Simulation summary

PBEsol predicts that intermetallic AuCu3Sn2Bi2 (space group P3m1, no. 156) has a compression modulus of 88 GPa.

SG4 predicts that a (001) slab of yttrium indium oxide (YInO3) (space group Pnma, no. 62) (5.5 Å thick) has an electron affinity of 3.68 eV.